Calculated properties

| compound | space group | case | theory | remark | result | experiment |
|---|---|---|---|---|---|---|
| orthorhombic zinc monoantimonide | - | - | PBE0@PBE | - | calculated smallest direct gap 1.526 eV | - |
| rhombohedral ordered Mg₀.₂Zn₀.₈O | R3m | neutral interstitial Zn (Znᵢ), supercell of 30 atoms | PBE | - | largest shift of a host atom 0.759 Å | - |
| orthorhombic SnHgTi₂ | Pmmm | - | PET-OMat-S (machine-learned potential) | - | volume 19.1 Å³/atom | - |
| orthorhombic BAlN₂ | Pmn2₁ | (0 1 0) face, 15.1 Å thick film | r2SCAN | - | ionization energy 4.80 eV | - |
| trigonal TiMg₄SiO₈ | P3m1 | F replacing O (F_{O}) (site 1 of 4), 4.17% F substitution | PBEsol+U | - | net spin moment of the cell 0.938 μB; largest spin moment on one atom 0.798 μB | - |
| C15 HfW2 | Fd-3m | neutral W vacancy, 24-atom cell, W-rich | PBE | - | formation energy 4.03 eV | - |
| WGeSi | - | film, in (110) orientation,, ca. 14 Å thick, outermost germanium exchanged for titanium | r2SCAN | doubtful | work function 4.54 eV | - |
| tetragonal ordered Li₂Se₀.₅S₀.₅ | P4/mmm | - | PBEsol | - | calculated band gap 2.82 eV | - |
| SnGeSi2O8 | C2 | - | SevenNet-0+D3(BJ) (machine-learned potential) | - | shear modulus (Hill average) 21.06 GPa; Young's modulus (Hill average) 44.14 GPa; highest zone-centre vibration of the computed cell 1035 cm⁻¹; energy of mixing from GeSiO4 and SnSiO4 in the C2221 structure 0.848 meV/atom | - |
| monoclinic Cu₄AgNi | Cm | (0 1 0) face, 7.4 Å thick film | PBE | - | surface energy 1.39 J/m2 | - |
| SnPtSeS3 | - | sheet | HSE06 | doubtful | electron affinity 4.46 eV | - |
| SnSi7C8 | F-43m | - | LDA | - | volume 10.8 Å³/atom | - |
| tetragonal PtPd | P4/nmm | (1 0 0) face, 4.1 Å thick film | PBE | - | density of states within about 0.2 eV of the Fermi level 2.462 states/eV per atom | - |
| SnPS₃ | - | 2D slab | PBE | - | ionization energy 5.79 eV | - |
| SrZrO3 | Pnma | - | PBE | - | lattice constant a 5.878 Å; lattice constant b 8.256 Å; lattice constant c 5.822 Å | a = 4.101 Å (perovskite, on the paper's own axes) |
| CoPtO₂ delafossite | - | - | PBE | - | volume 10.5 Å³/atom | - |
| indium mononitride (InN) | - | (112̄0) face, 3.5 Å thick film | PBEsol | - | ionization energy 5.54 eV | - |
| CsIO3 | R3m | P substituting for O, 1 in 27 | HSE06 | - | calculated gap between filled and empty levels 1.689 eV; net spin moment of the cell 1 μB; largest spin moment on one atom 0.373 μB | - |
| monoclinic ZnMg₂Cl₆ | C2/m | 2D slab, 2-layer slab | HSE06@PBE | - | electron affinity 2.66 eV | - |
| Co2AlSi2 | P-3m1 | (0001) surface, 18.5 Å film | PBE | - | work function 4.91 eV | - |
| orthorhombic Si₆C₅Ge | Pmm2 | neutral antisite Ge on the C sublattice (Ge_{C}) (site 3 of 3), supercell of 48 atoms | r2SCAN | - | density of states within about 0.4 eV of the Fermi level 0.071 states/eV per atom | - |
| SnPtSe4 | Imma | (110) surface, 8.2 Å film | PET-OMat-S (machine-learned potential) | - | surface energy 0.40 J/m2 | - |
| tetragonal Al₂GaInN₄ | P4̄2m | neutral Ga vacancy (V_{Ga}), supercell of 32 atoms | AM05 | - | net spin moment of the cell 3 μB; largest spin moment on one atom 0.521 μB | - |
| trigonal WSSe | P3m1 | - | PBE | - | mean electron effective mass 0.69 m_e | - |